{"compound": "hexagonal Ir₃ScB₂", "space_group": "P6/mmm, hexagonal", "method": "RPA@r²SCAN", "remark": "doubtful: it includes the strain energy of another functional's geometry", "formation energy [eV per atom]": -0.60}
{"compound": "PdCd2Cu2Au2", "space_group": "Pmm2", "system": "1 + 1 superlattice", "method": "PBEsol", "volume [Å³ per atom]": 17.1}
{"compound": "monoclinic TaMgCaN₃", "space_group": "C2, monoclinic", "method": "r²SCAN", "volume [Å³ per atom]": 14.0}
{"compound": "cubic Pd₂HfCd", "space_group": "Fm-3m, cubic", "method": "HSE06", "formation energy [eV per atom]": -0.73}